Calculated properties

[r2SCAN on HSE06 geometries] cubic Y2O3 in Ia-3, Bi on Y's site, charge -3, spin 1/2, on the Y site with 6 O at a mean 2.28 Å, about C1 symmetry, nucleus: O with 3 Y at 2.20 to 2.26 Å and 1 Bi at 2.36 Å, 2.36 Å from the atom with the most spin (remark: this charge is never the stable one; in a test radical the isotropic part was over 25% off the all-electron value): isotropic ¹⁷O hyperfine coupling a = -19.6 MHz, axial ¹⁷O hyperfine coupling b (A∥ = a + 2b) = -8.11 MHz
[r2SCAN+rVV10] (101) surface of α-cristobalite SiO₂ with 4.9 Q³ silanols/nm², band of the Mo-Cl stretch of Cl bonded to Mo (one mode per cell) at the reacting site after the step O-MoCl4* + H2O → O-MoCl3(OH)* + HCl (earlier: MoCl5 binds at O-H and loses Cl as HCl), 1.6 nm² surface cell (remark: not checked against measurements; the product may have lower forms; less sure, as it couples to atoms that were held): infrared intensity (per cell, field normal to the surface) = 44 km/mol
[r2SCAN] orthorhombic dimolybdenum carbide in Pbcn, Fᵢ diffusion, highest TS for [001] diffusion, F coordination: 5 Mo + 2 C: Bader charge of F = -0.83 e, Bader volume of F = 8.3 Å³
[DD-r2SCAN] monoclinic zirconium dioxide in P2₁/c, nitrogen interstitial, M_tot = 0 μ_B at q = +5, M_tot = 1 μ_B at q = +4, metastable state at q = +5 (remark: a lower electronic state was found; one charge is never the lowest (negative U); an unsure charge correction; other motions may carry the capture; such barriers missed their lab check, and real ones can be far lower): Marcus capture barrier (electron capture at charge +5) = 2.15 eV
[r2SCAN+rVV10] TaCl5 adsorbed on bare Cu(100), coverage 0.99 per nm², intact: shortest bond from adsorbate Ta to surface Cu = 2.82 Å, shortest bond from adsorbate Cl to surface Cu = 2.33 Å, largest change in Ta-Cl bond length on adsorption = 0.151 Å
[HSE06] zinc-blende GaAs in F-43m, Ga on As's site next to Mg on Ga's site, in its lowest form at each charge: change in formation energy at a hydrostatic volume change of -1.5% (charge -1, Fermi level at the valence band top) = 81 meV, change in formation energy at a hydrostatic volume change of +1.5% (charge -1, Fermi level at the valence band top) = -87 meV, change in formation energy at -2% biaxial strain in the (001) plane in the most favourable orientation (charge -1, Fermi level at the valence band top) = -32 meV, change in formation energy at +2% biaxial strain in the (001) plane in the most favourable orientation (charge -1, Fermi level at the valence band top) = -311 meV, change in formation energy at -1% strain under uniaxial stress along [110] in the most favourable orientation (charge -1, Fermi level at the valence band top) = -80 meV, change in formation energy at +1% strain under uniaxial stress along [110] in the most favourable orientation (charge -1, Fermi level at the valence band top) = -102 meV
[rev-vdW-DF2] reaction Rh(C2H4)2(Cp)* → Rh(C2H4)2* + (Cp)* on Rh(111) precovered with 3.8 NH per nm², supercell area of 1.57 nm² (remark: this method missed its lab check on clean surfaces' barriers; only an estimate, as no saddle converged): activation barrier from the adsorbed reactant = 0.95 eV
[HISS] Ga_Hf near the a-HfO₂/a-InGa₃Zn₂O₈ interface, 2.6 Å into the amorphous HfO2 from interface 2, at a site bonded to 6 O, Fermi level at the VBM of amorphous InGa3Zn2O8, against α-Ga and hcp Hf (remark: one site in one model; a hybrid's energy for a metal is a doubtful reference; not checked against measurements): formation energy (charge -1) = 8.45 eV
[PBEsol + defect scattering theory] cubic lithium aluminide in Fd3̄m, rearranged defect that started as Cl on the Al site (remark: not checked against measurements; a host atom left its site as it relaxed): residual resistivity in the dilute limit = 97.0 μΩ cm per at.%
[r2SCAN molecular dynamics] hexagonal gallium(III) nitride in P6₃mc, PKA on the Ga sublattice, WZ, PKA coordinated by 4 N, 192 atoms, 0 K, recoil ≈3° off a bond axis and toward that neighbor, 3° to a PKA→bonded neighbor vector, 108° to c, impact parameter b = 0.1 Å for N 1.9 Å downrange (remark: not checked against measurements; from the kinematics of one head-on collision with a free atom): minimum Xe ion energy to give the threshold recoil (for any lasting damage) = 28.7 eV, minimum electron energy to give the threshold recoil (for any lasting damage) = 540 keV
[harmonic transition-state theory on RPBE//rev-vdW-DF2] elementary step WO₂Cl₂* → WOCl₂* + O* on the Si termination of tetragonal WSi₂(112) at 7.2 nm⁻² H precoverage, supercell area of 1.24 nm² (remark: may be too fast, as any rise to the separated fragments isn't counted): log10 of the reaction probability per collision from the gas (300 °C, if the layer doesn't block it) = -6.2
[r2SCAN] sigma-5 (210)[001] symmetric tilt grain boundary in fcc Al with Mg impurity, ground-state solute position, one solute per 0.89 nm² of boundary: shortest Mg-Al distance from the solute = 3.00 Å, Voronoi volume of the Mg solute = 20.0 Å³
[r2SCAN on HSE06 geometries] monoclinic HfO2 in P21/c, La on Hf's site next to Nb on Hf's site, charge +2, spin 1, about C1 symmetry, nucleus: O with 3 Hf at 2.13 to 2.16 Å, 1 O at 2.36 Å and 1 La at 2.37 Å, 2.36 Å from the atom with the most spin (remark: in a test radical the isotropic part was over 25% off the all-electron value): isotropic ¹⁷O hyperfine coupling a = -5.10 MHz, axial ¹⁷O hyperfine coupling b (A∥ = a + 2b) = -6.33 MHz
[optB86b-vdW on r2SCAN geometries] tetragonal Ta₄N₃ in I4/mmm, vanadium interstitial, ordered-vacancy NaCl-type structure (remark: not checked against measurements): solution energy (against bulk V) = 5.94 eV
[r2SCAN + T-matrix and Boltzmann transport] ZnInGaO4 in R3m, Li on Ga's site, ordered model, charge -2, no free-carrier scattering, 1e20 defects/cm³ (remark: this method missed its lab check on dopants that give free carriers; the defect's scattering is probably a little low; the real, disordered material conducts heat much less well): mean phonon-defect scattering rate (0.5 THz) = 0.041 ns⁻¹, mean phonon-defect scattering rate (1.5 THz) = 4.3 ns⁻¹
[r2SCAN with HSE06 band edges] monoclinic tungsten(VI) oxide in P2₁/c, nitrogen-on-oxygen substitution, Wyckoff site 4e with 2 W neighbors at an average distance of 1.97 Å, under the growth conditions most favorable to the defect, Δμ_N = -1.03 eV and Δμ_O = -2.3 eV relative to the elemental phases (remark: the defect may not keep this charge in a larger cell; not checked against measurements): formation energy with Fermi level at valence band top (charge +6) = -5.89 eV
[rev-vdW-DF2] bare NiAl(110), ordered monolayer of the phosphonic acid C6H2F5O3P (R-PO(OH)2 → RPO3H* + ½ H2, R = pentafluorophenyl), 3.46 molecules per nm², 2 per cell (remark: this kind of calculation missed its lab check; such changes were mostly too negative): change in work function on coating = -0.38 eV
[PBEsol with a finer k-mesh on r2SCAN+rVV10 geometries] tetragonal P4mm PbZr₀.₅Ti₀.₅O₃(001) ferroelectric capacitor with Rh(001) electrodes under short-circuit boundary conditions, thickness 17 cation planes, (Zr,Ti)O₂ terminal planes, ordered Zr/Ti alloy, electrode fcc Rh matched to the film lattice, ideal abrupt monodomain model (remark: the same calculation in HSE06 missed its lab check; the electrode is strained by up to 6.0%): electron barrier (interface that the polarization points away from) = 1.21 eV, electron barrier (interface that the polarization points toward) = 0.34 eV, hole barrier (interface that the polarization points away from) = 1.20 eV, hole barrier (interface that the polarization points toward) = 2.06 eV
[PBE0-D3(BJ)//ωB97X-D3(BJ)] gas-phase dissociative ionization e⁻ + SbH2(NEt2) → SbH(NEt2)⁺ + H + 2 e⁻ (remark: not checked against measurements): thermochemical threshold energy at 0 K = 9.09 eV
[optB88-vdW//rev-vdW-DF2] reaction Al(CH₃CH(CH₂)CH₃)3* → Al(CH₃CH(CH₂)CH₃)2* + CH₃CH(CH₂)CH₃* on Al/Sc-terminated Al₃Sc(111) precovered with 5.4 I per nm², supercell area of 2.03 nm² (remark: the same calculation in rev-vdW-DF2 missed its lab check on clean surfaces' barriers; the saddle has no imaginary mode on a rigid slab): activation barrier from the adsorbed reactant = 0.97 eV
[ωB97M-V/SMD//B3LYP-D4] aqueous cleavage of the Si-H bond of Si-H at a corner of a ten-atom cage cut from silicon and capped with H, as on a (111) face (a cluster model of silicon) by F⁻ with NH4⁺, 3 extra explicit H2O, [preassociated etchant] = 1 M, associative alternative to the lowest-energy path found (remark: this method missed its lab check; rough, as a constrained structure stands in for a saddle): Gibbs energy barrier at 25 °C (largest rise from the reactants or any minimum reached first) = 135.1 kJ/mol
[r2SCAN] amorphous phase of In-Ga-Zn-O with 1:4:1 cation stoichiometry, Zn atom (bonded to 3 O and 1 H; to 4 O without the defect; 1.84 Å from the defect) at an O vacancy holding one H (charge +1; as H on metal; the missing O was bonded to 1 In, 1 Ga and 1 Zn; nearest metals Ga at 2.1 Å, Zn at 2.1 Å, In at 2.7 Å, Ga at 2.7 Å and Zn at 3.1 Å) (remark: such values missed their lab check; a learned potential made the glass): quadrupole coupling C_Q of ⁶⁷Zn = 26.9 MHz, field-gradient asymmetry η = 0.52
[ωB97M-V/SMD//B3LYP-D4] hydrolysis of the Si–Ge bond in the SiGe cluster model Si(GeH₃)(OH)₂-GeH₃ by H2O in aqueous solution, 1 extra explicit H2O, pure water with no added etchant, direct, adduct-free (remark: this method missed its lab check; ωB97M-V's barriers for Ge and SiGe are far above those from measured etch rates): gas-phase electronic part of the Gibbs energy barrier at 25 °C = 126.0 kJ/mol, continuum solvation part of the Gibbs energy barrier at 25 °C = -72.6 kJ/mol, zero-point part of the Gibbs energy barrier at 25 °C = -2.6 kJ/mol, thermal enthalpy part of the Gibbs energy barrier at 25 °C = -2.3 kJ/mol, entropic (-TΔS) part of the Gibbs energy barrier at 25 °C = 38.9 kJ/mol
[PW6B95-D3(BJ)//ωB97X-D3(BJ)] abstraction reaction SnCl₂ + GeH₃ → SnCl + GeH₃Cl in the gas phase (remark: the same calculation in ωB97M-V missed its lab check on activation energies; the saddle lies below the separated products): activation enthalpy at 298 K (from separated reactants, doublet path) = -16.8 kJ/mol